{"compound": "amorphous SiO2 with a surface concentration of 1.4 free –OH sites/nm²", "system": "etch step (*O)2Si(OH)2 + H2O(g) → (*O)Si(OH)3 + *OH (H2O breaking the Si-O back bond, with a neighbouring group of the surface as the proton's relay; once the site has reacted with 1 H2O), at the Si atom initially coordinated to four O atoms at 1.61, 1.62, 1.63 and 1.63 Å, breaking the 1.63 Å bond, 1.45 nm² supercell", "method": "rev-vdW-DF2//r²SCAN+rVV10", "remark": "r2SCAN+rVV10 missed its lab check on barriers; one patch of a glass that a learned potential made; one site of one small amorphous model; the surface is metastable, as it has a lower form", "activation barrier (from the adsorbed state) [eV]": 2.39, "transition-state energy (relative to the separated reactants) [eV]": 1.83, "reverse barrier [eV]": 2.00}
{"compound": "chlorine-terminated Si(111) surface", "system": "reaction SiH4(g) + Cl* → SiH3* + HCl(g) (exchange with a surface group; the two bonds swap partners) at a surface Si atom, simulation cell of area 1.15 nm²", "method": "HSE06-D3(BJ)//r²SCAN+rVV10 with a CCSD(T) cluster correction", "remark": "not checked against measurements; a lower path may exist", "activation barrier (from the adsorbed state) [eV]": 4.50, "transition-state energy (relative to the separated reactants) [eV]": 4.34, "reverse barrier (from the adsorbed products) [eV]": 3.93, "overall barrier (largest rise from any state to a later one, desorption included) [eV]": 4.50}
{"compound": "Ge(100)-(2×1) with OH-Ge-Ge-H dimers, all oriented the same way along the row", "system": "reaction O-H* + SiH2Cl2 → O-SiH2Cl* + HCl (first ligand exchange), surface supercell of 1.28 nm²", "method": "HSE06-D3(BJ)//r²SCAN+rVV10", "remark": "r2SCAN+rVV10 missed its lab check on barriers", "activation barrier (from the adsorbed state) [eV]": 0.23, "transition-state energy (relative to the separated reactants) [eV]": -0.37, "reverse barrier (from the adsorbed products) [eV]": 0.46, "overall barrier (largest rise from any state to a later one, desorption included) [eV]": 0.47}
{"compound": "Si0.5Ge0.5(100) with OH-terminated Si and H-terminated Ge on every dimer, on alternate sides of the row", "system": "reaction O-H* + Si2Cl6 → O-Si(SiCl3)Cl2* + HCl (first ligand exchange; SiCl3 = trichlorosilyl), surface supercell of 1.22 nm²", "method": "rev-vdW-DF2//r²SCAN+rVV10", "remark": "r2SCAN+rVV10 missed its lab check on barriers; one random arrangement of the alloy", "activation barrier (from the adsorbed state) [eV]": 0.56, "transition-state energy (relative to the separated reactants) [eV]": 0.06, "reverse barrier (from the adsorbed products) [eV]": 0.86, "overall barrier (largest rise from any state to a later one, desorption included) [eV]": 0.56}
{"compound": "HfAl2O5 glass", "system": "reaction Hf-O + H2 → Hf-H + H-O of one molecule with one Hf-O bond, at the bond with the most stable TS found", "method": "rev-vdW-DF2 on r²SCAN+rVV10 geometries", "remark": "barely checked against measurements; a learned potential made the glass; probably about 0.2 eV too low, to judge by coupled cluster on molecules; the search is unsure in glasses with a metal; the attacked bond doesn't fully break; includes the molecule's move from another atom, where it may react more easily", "activation barrier (from the molecule's lowest state beside the bond) [eV]": 0.41}
{"compound": "hydroxylated α-Al2O3(0001), with 15.3 bridging OH per nm²", "system": "reaction O-Si(OEt)3* + H2O → O-Si(OH)(OEt)2* + EtOH (co-reactant's ligand exchange; following O-H* + Si(OEt)4 → O-Si(OEt)3* + EtOH; the grafted Si is bonded to one O of the surface), 1.37 nm² cell", "method": "RPBE//r²SCAN+rVV10", "remark": "r2SCAN+rVV10 missed its lab check on barriers", "activation barrier (from the adsorbed state) [eV]": 1.90, "transition-state energy (relative to the separated reactants) [eV]": 1.74, "reverse barrier (from the adsorbed products) [eV]": 1.82}
{"compound": "clean GaAs(110)", "system": "reaction H2Se(g) → SeH* + H* (dissociative adsorption; SeH goes to the Ga atom and H to the As atom) at two bonded surface atoms (bare Ga and bare As), 1.35 nm² cell", "method": "HSE06-D3(BJ)//r²SCAN+rVV10", "remark": "r2SCAN+rVV10 missed its lab check on barriers", "activation barrier (from the adsorbed state) [eV]": 0.84, "transition-state energy (relative to the separated reactants) [eV]": -0.19, "reverse barrier [eV]": 1.09}
{"compound": "Ge(001)-(2×1):H", "system": "reaction SnCl2(g) + H* → SnHCl2* (insertion in a surface bond) at a surface Sn atom next to Ge, surface supercell of 2.56 nm²", "method": "rev-vdW-DF2//r²SCAN+rVV10", "remark": "not checked against measurements", "activation barrier (from the adsorbed state) [eV]": 1.18, "transition-state energy (relative to the separated reactants) [eV]": 0.46, "reverse barrier [eV]": 1.07, "overall barrier (largest rise from any state to a later one) [eV]": 1.18}